compound  symmetry  system  method  remark  result
LaNi9In2  P4/mbm  (100) surface, 4.1 Å film  PBEsol  -  vacuum work function 4.73 eV
FeNaO₆I  P312  (112̄0) facet, 5.0 Å film  PBEsol+U  -  largest atomic spin magnetic moment 3.246 Bohr magnetons
Y2NBi  P4/nmm  (100) surface, 9.0 Å film  PBEsol  -  E_vac − E_CBM 3.03 eV
Pb2CdSe3  P-3m1  (10-10) surface, 3.6 Å film  mBEEF  -  E_vac − E_VBM 4.79 eV
Ni₂SnSb (nickel tin antimonide)  Pbcm  (100) facet, 7.9 Å film  HSE06  -  vacuum work function 4.61 eV
ordered Ga₀.₂₅Al₀.₇₅BN₂  Cm  C incorporated on the N sublattice (CN) (site 3 of 8), 1 in 16  PBEsol  -  computed largest eigenvalue gap in the neighborhood of the Fermi level 3.046 eV; computed occupied-unoccupied gap 0.000 eV
BaMgZn₂Ga₂ intermetallic  P3̄m1  -  HSE12s  -  DOS within ~0.2 eV of EF 0.388 states/eV per atom
Hg₅ZnTe₆ (mercury zinc telluride)  P3m1  Cd incorporated on the Hg sublattice (CdHg) (site 3 of 5), 1 in 15  r2SCAN  -  lattice constant a 4.590 Å; cell length c 22.57 Å; ⟨d⟩ from the doped site to its 4 NNs 2.829 Å; volumetric strain based on volume per atom -0.029 %
HfNAt  Pmmn  atomically thin sheet, 2 layers  r2SCAN+D3(BJ)  -  direction-averaged hole mass mh (harmonic mean) 0.229 m0
ScGa₂AlO₆ (scandium gallium aluminum oxide)  C2/c  -  MACE-MPA-0 (machine-learned potential)  -  B0 161 GPa
MgNi intermetallic  P6₃/mmc  neutral C interstitial (Cᵢ), 36-atom cell, Ni-rich  MACE-MPA-0 (machine-learned potential)  -  E_form 1.03 eV
UCdO₄ (uranium cadmium oxide)  Cmmm  (010) facet, 14.1 Å film  HSEsol  -  E_vac − E_VBM 7.85 eV
Sc2HfIr3  P4/mmm  (110) surface, 4.4 Å film  vdW-DF-cx  -  vacuum work function 3.54 eV
BiMnS₂Cl  Pnma  (010) facet, 5.7 Å film  HSE06  not the ground state  E_vac − E_VBM 5.64 eV
NbMoPt₂Al₄ intermetallic  Pmm2  neutral Nb-on-Mo antisite (NbMo), 32-atom cell  r2SCAN  doubtful: a reported test of magnetic order or of stability may not show what is said of it  DOS within ~0.4 eV of EF 0.531 states/eV per atom
TiS₂ (titanium sulfide)  P6₃mc  atomically thin sheet, 1 layer  r2SCAN  doubtful: it includes the strain energy of another functional's geometry  ΔHf -1.51 eV per atom
ordered Sr₀.₅Ca₀.₅O  P4/mmm  -  HSE06  -  computed largest eigenvalue gap in the neighborhood of the Fermi level 4.937 eV; computed occupied-unoccupied gap 4.937 eV
ordered Mg₀.₅Hg₀.₂₅Zn₀.₂₅Te  P3m1  (112̄0) facet, 9.0 Å film  r2SCAN  -  computed electronic band gap 2.02 eV
Ti₃Cu₂Ga intermetallic  P4/mmm  Hg incorporated on the Ga sublattice (HgGa), 1 in 4  HSE06  doubtful: it includes the strain energy of another functional's geometry  substitution energy E_sub 1.35 eV
TiNb₂Ga₂ intermetallic  P4/mbm  (100) facet, 13.6 Å film  r2SCAN  -  DOS within ~0.2 eV of EF 0.890 states/eV per atom
ScV2Ga4  I4/mmm  neutral Ga-on-Sc antisite, 28-atom cell  PBEsol  -  DOS within ~0.4 eV of EF 0.588 states/eV per atom
ZnGe2O5  C2/c  -  rigid-ion Morse (force field)  -  ΘD (elastic) 519.2 K
NbV₃O₁₀ (niobium vanadium oxide)  Pm  -  HSE06+D3  -  mass density 3.784 g/cm^3; average nearest-neighbor distance 1.712 Å; lattice constant a 4.160 Å; unit cell dimension b 3.611 Å; cell length c 11.85 Å; angle between the a and c axes of the conventional cell 90.44 degrees
InAuZrTe3  Cmcm  (010) surface, 7.5 Å film  r2SCAN  -  average nearest-neighbor distance 2.865 Å; separation of the film's two opposite outermost atomic planes 6.553 Å; shortest interatomic distance 2.723 Å
ZrCaSi₂O₇  C2  -  r2SCAN  -  computed largest eigenvalue gap in the neighborhood of the Fermi level 5.343 eV; computed occupied-unoccupied gap 5.343 eV
BaFeSi₃ (barium iron silicide)  I4mm  (100) facet, 8.5 Å film  r2SCAN  -  DOS within ~0.2 eV of EF 0.523 states/eV per atom; spin polarisation near the Fermi level -28.87 %; largest atomic spin magnetic moment 2.606 Bohr magnetons
Ba₂LaRuO₆ (barium lanthanum ruthenium oxide)  Fm3̄m  -  PBEsol  not the ground state  magnetization M 0.30 μB/atom
baddeleyite (ZrO₂)  -  Rh incorporated on the Zr sublattice (RhZr), 1 in 8  HSE06  -  computed occupied-unoccupied gap 1.929 eV; total magnetization of the cell 1 Bohr magnetons; largest atomic spin magnetic moment 0.601 Bohr magnetons
RbCuCl₃ (rubidium copper chloride)  C2/c  -  sX-LDA  -  computed occupied-unoccupied gap 4.267 eV; largest atomic spin magnetic moment 0.778 Bohr magnetons
Y2Sc4InN7  R-3m  neutral Sc vacancy (site 2 of 2), 42-atom cell  PBEsol  doubtful  total magnetization of the cell 0.108 Bohr magnetons; largest atomic spin magnetic moment 0.018 Bohr magnetons
IrSF  P3m1  sheet, 4 layers  EV93  doubtful: the smearing may have much effect on the result  E_vac − E_VBM 3.44 eV
CaCs₂ClI₃  Immm  (010) facet, 6.0 Å film  r2SCAN  -  E_vac − E_CBM 1.22 eV